Calculated properties

When BaCd(SeO3)2 in Pnma, no. 62 is calculated with r2SCAN, the oxygen 2p occupation number per atom is 5.0 and the occupied O 2p band centre relative to the VBM is -2.52 eV.
We ran r2SCAN+rVV10 on YSb2 in Cmce and found that its yttrium 4d occupation number per atom is 2.1, its occupied Y 4d band centre relative to EF is -2.43 eV, its antimony 5s occupation number per atom is 1.6, its occupied Sb 5s band centre relative to EF is -9.20 eV, its antimony 5p occupation number per atom is 3.5 and its occupied Sb 5p band centre relative to EF is -2.61 eV.
When CsPaI6 in R-3m, no. 166 is calculated with r2SCAN+rVV10, the cesium 5p occupation number per atom is 6.0, the occupied Cs 5p band centre relative to the VBM is -8.00 eV, the protactinium 6d occupation number per atom is 2.8, the protactinium 5f occupation number per atom is 1.7, the occupied Pa 5f band centre relative to the VBM is -1.28 eV and the iodine 5p occupation number per atom is 5.2.
When TiW4Cr in C2/m is calculated with r2SCAN, the titanium 3d occupation number per atom is 2.9, the occupied Ti 3d band centre relative to EF is -1.81 eV, the tungsten 5d occupation number per atom is 5.0, the occupied W 5d band centre relative to EF is -2.60 eV, the chromium 3d occupation number per atom is 5.2 and the occupied Cr 3d band centre relative to EF is -1.67 eV.
When Y6Bi5Te in C2/m, no. 12 is calculated with r2SCAN+rVV10, the yttrium 4d occupation number per atom is 2.0, the bismuth 6s occupation number per atom is 1.6, the occupied Bi 6s band centre relative to EF is -11.28 eV, the bismuth 6p occupation number per atom is 3.9, the occupied Bi 6p band centre relative to EF is -2.74 eV and the tellurium 5s occupation number per atom is 1.7.
We ran r2SCAN on AgInHfS3 in Cmcm, no. 63 and found that its sulfur 3p occupation number per atom is 4.7 and its occupied S 3p band centre relative to the VBM is -3.14 eV.
We ran r2SCAN on La6CoSn2 in Fm-3m, no. 225 and found that its tin 5s occupation number per atom is 1.4, its occupied Sn 5s band centre relative to EF is -7.00 eV, its tin 5p occupation number per atom is 3.0 and its occupied Sn 5p band centre relative to EF is -1.74 eV.
When C41H35FeNP2 in P1, no. 1 is calculated with r2SCAN+rVV10, the nitrogen 2p occupation number per atom is 3.6, the occupied N 2p band centre relative to the VBM is -3.93 eV, the hydrogen 1s occupation number per atom is 0.7, the occupied H 1s band centre relative to the VBM is -6.87 eV, the iron 3d occupation number per atom is 6.9 and the occupied Fe 3d band centre relative to the VBM is -1.32 eV.
When La3Ti2O7 in Fmmm, no. 69 is calculated with r2SCAN+U, the lanthanum 5d occupation number per atom is 1.2, the occupied La 5d band centre relative to EF is -5.84 eV, the lanthanum 4f occupation number per atom is 0.3, the occupied La 4f band centre relative to EF is -3.86 eV, the titanium 3d occupation number per atom is 2.2 and the occupied Ti 3d band centre relative to EF is -4.47 eV.
We ran r2SCAN+rVV10 on C16H14Cu2I2S2 in P-1, no. 2 and found that its copper 3d occupation number per atom is 9.8, its occupied Cu 3d band centre relative to the VBM is -1.35 eV, its carbon 2p occupation number per atom is 3.1, its hydrogen 1s occupation number per atom is 0.7, its occupied H 1s band centre relative to the VBM is -6.68 eV and its sulfur 3p occupation number per atom is 4.0.
We ran r2SCAN on TcOF2 in Pnna, no. 52 and found that its technetium 4d occupation number per atom is 4.7, its occupied Tc 4d band centre relative to the VBM is -3.88 eV, its oxygen 2p occupation number per atom is 4.7, its occupied O 2p band centre relative to the VBM is -4.78 eV, its fluorine 2p occupation number per atom is 5.5 and its occupied F 2p band centre relative to the VBM is -5.97 eV.
We ran r2SCAN+U on CrTi6O12 in P-1, no. 2 and found that its chromium 3d occupation number per atom is 4.1, its occupied Cr 3d band centre relative to the VBM is -3.85 eV, its titanium 3d occupation number per atom is 2.0, its occupied Ti 3d band centre relative to the VBM is -4.75 eV, its oxygen 2p occupation number per atom is 5.0 and its occupied O 2p band centre relative to the VBM is -5.28 eV.